amorphous InGaZnO4, O atom (bonded to 2 Ga and 2 Zn; 2.44 Å from the defect) at an O vacancy (charge 0; the missing O was bonded to 1 In, 1 Ga and 2 Zn; nearest metals Ga at 1.8 Å, In at 2.3 Å, Zn at 2.5 Å, Zn at 2.5 Å and Zn at 3.2 Å) by r²SCAN (remark: not checked against measurements; a learned potential made the glass; with the core hole its sign may differ) -> ΔEB(O 1s, initial state) with respect to the pristine-film O average 0.14 eV, O 1s binding energy shift in the initial-state approximation, relative to the same atom without the defect 0.40 eV